Simulation summary

Compound & System & Method & Distance from the N atom to its nearest neighbour, Sb (charge -1) [Å] & Displacement of the N atom from the lattice site (charge -1) [Å] \\
\hline
rhombohedral antimony(III) telluride & N-on-Te substitution (N_{Te}), 6c site, 3-fold coordinated by antimony, average site–Sb distance 3.00 Å & DFT-HSE06 & 2.11 & 1.04 \\